When the (11-20) surface of Sc2GeTe in R3m (9.9 Å film) is calculated with MS-B86bl, the electron work function is 3.77 eV.
When the (100) facet of ordered Si₀.₅Ge₀.₅ in No. 5 (d_slab = 3.5 Å, hydrogen termination) is calculated with DFT (PBEsol), the conduction band minimum below the vacuum level is 2.70 eV.